Calculated properties

At the r²SCAN-D4/SMD//B3LYP-D4 level, the aqueous cleavage of the Ga-P bond of Ga(OH)2(H2O)-PH2 (a cluster model of GaP) by OH⁻ (3 further explicit waters, etchant at 1 mol/L, hydrolysis) (remark: this method missed its lab check; includes the metal's uptake of water; the metal may hold too few waters) shows a Gibbs energy of the reactant complex relative to the separated reactants (25 °C) of -57.6 kJ/mol, a Gibbs energy of the first transition state relative to the separated reactants (Ga-O forms and Ga-P breaks, 25 °C) of 29.8 kJ/mol, a Gibbs energy of the intermediate relative to the separated reactants (with the bond broken and no new group other than water on the metal, 25 °C) of 9.6 kJ/mol and a Gibbs energy of the product complex relative to the separated reactants (25 °C) of -60.6 kJ/mol.
According to ωB97M-V/SMD//B3LYP-D4, Si–N bond scission in aqueous Si(OH)3-N(CH3)2, a molecular model of SiCN, by H2O with the aid of H3PO4 (explicit solvation by 3 further H2O, 1 mol dm⁻³ etchant, by an associative mechanism) (remark: this method missed its lab check) has a Gibbs energy of the reactant complex relative to the separated reactants (25 °C) of -22.3 kJ/mol, a Gibbs energy of the first transition state relative to the separated reactants (Si-O forms, 25 °C) of -9.0 kJ/mol, a Gibbs energy of the first intermediate relative to the separated reactants (adduct, 25 °C) of -12.9 kJ/mol, a Gibbs energy of the second intermediate relative to the separated reactants (adduct, 25 °C) of -16.3 kJ/mol, a Gibbs energy of the third transition state relative to the separated reactants (Si-N breaks and H transfer, 25 °C) of -4.9 kJ/mol and a Gibbs energy of the product complex relative to the separated reactants (25 °C) of -99.5 kJ/mol.
According to LC-ωPBE-D3(BJ)/SMD//B3LYP-D4, the rupture of the Si–N linkage of Si(NH2)2F–NHSiH3 (a molecular model of silicon nitride) by H3PO4 and H3O⁺ acting together in water (associative route in 1 M pre-associated etchant with 3 extra explicit solvent waters) (remark: this method missed its lab check) has a Gibbs energy of the reactant complex relative to the separated reactants (25 °C) of -20.5 kJ/mol, a Gibbs energy of the first intermediate relative to the separated reactants (adduct, 25 °C) of -53.8 kJ/mol, a Gibbs energy of the second transition state relative to the separated reactants (3 H transfers, 25 °C) of -49.9 kJ/mol, a Gibbs energy of the second intermediate relative to the separated reactants (adduct, 25 °C) of -93.4 kJ/mol, a Gibbs energy of the third transition state relative to the separated reactants (Si-O forms, 25 °C) of -48.1 kJ/mol and a Gibbs energy of the third intermediate relative to the separated reactants (adduct, 25 °C) of -95.2 kJ/mol.
According to r²SCAN-D4/SMD//B3LYP-D4, the aqueous cleavage of the Ge-Ge bond of GeF3-GeH3 (a cluster model of germanium) by water (3 further explicit waters, in pure water, associative path) (remark: this method missed its lab check) has a Gibbs energy of the reactant complex relative to the separated reactants (25 °C) of 23.9 kJ/mol, a Gibbs energy of the first intermediate relative to the separated reactants (adduct, 25 °C) of 3.9 kJ/mol, a Gibbs energy of the second intermediate relative to the separated reactants (adduct, 25 °C) of 22.2 kJ/mol, a Gibbs energy of the third transition state relative to the separated reactants (Ge-Ge breaks and 2 H transfers, 25 °C) of 165.2 kJ/mol and a Gibbs energy of the product complex relative to the separated reactants (25 °C) of 6.8 kJ/mol.
At the ωB97M-V/SMD//B3LYP-D4 level, the aqueous cleavage of the Si-N bond of Si(NHSiH3)2F-NHSiH3 (a cluster model of silicon nitride) by NH3 (3 further explicit waters, etchant at 1 mol/L, associative path) (remark: this method missed its lab check) shows a Gibbs energy of the reactant complex relative to the separated reactants (25 °C) of 27.8 kJ/mol, a Gibbs energy of the first transition state relative to the separated reactants (Si-O forms and H transfer, 25 °C) of 59.5 kJ/mol, a Gibbs energy of the first intermediate relative to the separated reactants (adduct, 25 °C) of 24.1 kJ/mol, a Gibbs energy of the second transition state relative to the separated reactants (H transfer, 25 °C) of 43.1 kJ/mol, a Gibbs energy of the second intermediate relative to the separated reactants (adduct, 25 °C) of 15.4 kJ/mol and a Gibbs energy of the third transition state relative to the separated reactants (Si-N forms, 25 °C) of 74.6 kJ/mol.
According to PBE0-D3(BJ)/SMD//B3LYP-D4, the aqueous cleavage of the Si-O bond of Si(CH3)3-OSi(OH)3 (a cluster model of a silylated oxide or low-k film) by H2O2 (keeping its O-O bond) (3 further explicit waters, etchant at 1 mol/L, associative path) (remark: this method missed its lab check) has a Gibbs energy of the reactant complex relative to the separated reactants (25 °C) of 13.9 kJ/mol, a Gibbs energy of the intermediate relative to the separated reactants (adduct, 25 °C) of 138.1 kJ/mol and a Gibbs energy of the product complex relative to the separated reactants (25 °C) of 34.4 kJ/mol.
At the ωB97M-V/SMD//B3LYP-D4 level, H3PO4 attack with Si–N bond breaking at the Si(NH2)2-NH site of a Si(NH2)2NH(SiH2NH)2 ring cluster representing silicon nitride in aqueous medium (explicit solvation by 3 further H2O, 1 mol dm⁻³ etchant, by an associative mechanism) (remark: this method missed its lab check) shows a Gibbs energy of the reactant complex relative to the separated reactants (25 °C) of -7.1 kJ/mol, a Gibbs energy of the first transition state relative to the separated reactants (Si-O forms, 25 °C) of 6.7 kJ/mol, a Gibbs energy of the first intermediate relative to the separated reactants (adduct, 25 °C) of -15.3 kJ/mol, a Gibbs energy of the second intermediate relative to the separated reactants (adduct, 25 °C) of -41.1 kJ/mol, a Gibbs energy of the third transition state relative to the separated reactants (Si-N breaks, 25 °C) of -29.7 kJ/mol and a Gibbs energy of the product complex relative to the separated reactants (25 °C) of -92.3 kJ/mol.
At the ωB97M-V/SMD//B3LYP-D4 level, the aqueous oxidation of the Si-Si bond of SiH(OSiH3)(SiH3)-SiH3 (a cluster model of silicon's native oxide) by H2O2 (reactants plus 3 explicit H2O, etchant conc. 1 M, multistep oxidative route) (remark: this method missed its lab check) shows a Gibbs energy of the reactant complex relative to the separated reactants (25 °C) of 29.0 kJ/mol, a Gibbs energy of the intermediate relative to the separated reactants (adduct, 25 °C) of 75.1 kJ/mol, a Gibbs energy of the second transition state relative to the separated reactants (Si-O forms, Si-Si breaks, O-O breaks and 2 H transfers, 25 °C) of 93.6 kJ/mol and a Gibbs energy of the product complex relative to the separated reactants (25 °C) of -497.6 kJ/mol.
According to ωB97M-V/SMD//B3LYP-D4, F⁻-induced Ge-Si bond rupture with NH4⁺ present in the GeH2(SiH3)-SiH3 cluster model of SiGe in aqueous media (direct reaction with 1 M pre-associated etchant without forming an adduct, 3 extra explicit solvent waters) (remark: this method missed its lab check) has a Gibbs energy of the reactant complex relative to the separated reactants (25 °C) of 30.5 kJ/mol, a Gibbs energy of the first transition state relative to the separated reactants (Ge-F forms, Ge-O forms and Ge-Si breaks, 25 °C) of 168.3 kJ/mol, a Gibbs energy of the intermediate relative to the separated reactants (with the bond broken and a new group on the center, 25 °C) of 166.2 kJ/mol, a Gibbs energy of the second transition state relative to the separated reactants (H transfer, 25 °C) of 168.8 kJ/mol and a Gibbs energy of the product complex relative to the separated reactants (25 °C) of 54.0 kJ/mol.
According to r²SCAN-D4/SMD//B3LYP-D4, the aqueous cleavage of the Si-H bond of SiH(SiH3)2-H (a cluster model of silicon) by HF2⁻ (2 further explicit waters, etchant at 1 mol/L, associative path) (remark: this method missed its lab check) has a Gibbs energy of the reactant complex relative to the separated reactants (25 °C) of 28.4 kJ/mol, a Gibbs energy of the first transition state relative to the separated reactants (Si-F forms, 25 °C) of 72.5 kJ/mol, a Gibbs energy of the intermediate relative to the separated reactants (adduct, 25 °C) of 65.5 kJ/mol, a Gibbs energy of the second transition state relative to the separated reactants (Si-H breaks and H transfer, 25 °C) of 68.1 kJ/mol and a Gibbs energy of the product complex relative to the separated reactants (25 °C) of -41.0 kJ/mol.
At the ωB97M-V/SMD//B3LYP-D4 level, the aqueous cleavage of the Ge-H bond of GeH(GeH3)2-H (a cluster model of germanium) by HF with HCl (direct reaction with 1 M pre-associated etchant without forming an adduct, 3 extra explicit solvent waters) (remark: this method missed its lab check) shows a Gibbs energy of the reactant complex relative to the separated reactants (25 °C) of 31.8 kJ/mol, a Gibbs energy of the transition state relative to the separated reactants (Ge-F forms, Ge-H breaks and 3 H transfers, 25 °C) of 120.6 kJ/mol and a Gibbs energy of the product complex relative to the separated reactants (25 °C) of 13.6 kJ/mol.
According to ωB97M-V/SMD//B3LYP-D4, the reaction of HCl with SiF3–OSi(OH)3 (model compound for SiO2) that cleaves the Si–O linkage in aqueous solution (associative route in 1 M pre-associated etchant with 3 extra explicit solvent waters) (remark: this method missed its lab check) has a Gibbs energy of the reactant complex relative to the separated reactants (25 °C) of 15.1 kJ/mol, a Gibbs energy of the first transition state relative to the separated reactants (Si-Cl forms and Si-O forms, 25 °C) of 71.5 kJ/mol, a Gibbs energy of the first intermediate relative to the separated reactants (adduct, 25 °C) of 48.4 kJ/mol, a Gibbs energy of the second intermediate relative to the separated reactants (adduct, 25 °C) of 47.2 kJ/mol, a Gibbs energy of the third transition state relative to the separated reactants (Si-O breaks, 25 °C) of 69.3 kJ/mol and a Gibbs energy of the product complex relative to the separated reactants (25 °C) of 57.1 kJ/mol.
According to r²SCAN-D4/SMD//B3LYP-D4, the solution-phase oxidation by HO2⁻ of the Si–Ge linkage in SiH3–GeH3 (a cluster mimicking SiGe, with water as solvent) (reactants plus 3 explicit H2O, etchant conc. 1 M, multistep oxidative route) (remark: this method missed its lab check) has a Gibbs energy of the reactant complex relative to the separated reactants (25 °C) of 18.8 kJ/mol, a Gibbs energy of the first transition state relative to the separated reactants (Si-O forms, 25 °C) of 33.9 kJ/mol, a Gibbs energy of the intermediate relative to the separated reactants (adduct, 25 °C) of 12.3 kJ/mol, a Gibbs energy of the second transition state relative to the separated reactants (Ge-O forms, Si-Ge breaks and O-O breaks, 25 °C) of 18.1 kJ/mol and a Gibbs energy of the product complex relative to the separated reactants (25 °C) of -417.2 kJ/mol.
At the ωB97M-V/SMD//B3LYP-D4 level, the aqueous cleavage of the Si-O bond of Si(OSi(OH)3)F2-OSi(OH)3 (a cluster model of SiO2) by water (3 additional explicit water molecules, pure water, associative mechanism) (remark: this method missed its lab check) shows a Gibbs energy of the reactant complex relative to the separated reactants (25 °C) of 0.2 kJ/mol, a Gibbs energy of the first transition state relative to the separated reactants (Si-O forms, 25 °C) of 19.4 kJ/mol, a Gibbs energy of the first intermediate relative to the separated reactants (adduct, 25 °C) of 17.9 kJ/mol, a Gibbs energy of the second intermediate relative to the separated reactants (adduct, 25 °C) of 30.4 kJ/mol, a Gibbs energy of the third transition state relative to the separated reactants (Si-O breaks and H transfer, 25 °C) of 38.6 kJ/mol and a Gibbs energy of the product complex relative to the separated reactants (25 °C) of 11.5 kJ/mol.
According to LC-ωPBE-D3(BJ)/SMD//B3LYP-D4, OH⁻-induced splitting of Ge(OH)3-OGe(OH)3 (GeO2 model cluster) at its Ge–O bond under aqueous conditions (explicit solvation by 3 further H2O, 1 mol dm⁻³ etchant, by an associative mechanism) (remark: this method missed its lab check) has a Gibbs energy of the reactant complex relative to the separated reactants (25 °C) of -17.1 kJ/mol, a Gibbs energy of the first transition state relative to the separated reactants (Ge-O forms and H transfer, 25 °C) of 1.6 kJ/mol, a Gibbs energy of the intermediate relative to the separated reactants (adduct, 25 °C) of -28.8 kJ/mol, a Gibbs energy of the second transition state relative to the separated reactants (Ge-O breaks, 25 °C) of 13.2 kJ/mol and a Gibbs energy of the product complex relative to the separated reactants (25 °C) of -14.1 kJ/mol.
According to ωB97M-V/C-PCM//B3LYP-D4, Si–O bond hydrolysis of the low-k SiCOH model cluster Si(CH3)2F-OSiH3 in liquid water (3 additional explicit water molecules, pure water, associative mechanism) (remark: this method missed its lab check) has a Gibbs energy of the reactant complex relative to the separated reactants (25 °C) of 33.9 kJ/mol, a Gibbs energy of the first transition state relative to the separated reactants (Si-O forms and 2 H transfers, 25 °C) of 116.6 kJ/mol, a Gibbs energy of the intermediate relative to the separated reactants (adduct, 25 °C) of 104.4 kJ/mol and a Gibbs energy of the product complex relative to the separated reactants (25 °C) of 32.6 kJ/mol.